Calculated properties

formula  case  method  quadrupole coupling eQVzz/h of ⁶⁹Ga [MHz]  net spin on the atom (in its Voronoi cell) [electrons]
GaN  Be$_{\mathrm{i}}$–Fe$_{\mathrm{Ga}}$ complex, charge +1, spin 2, about Cs symmetry, nucleus: Ga with 4 N at 1.94 to 1.95 Å, 2.9 Å from the atom with the most spin  r²SCAN on HSE06 geometries  -4.98  0.010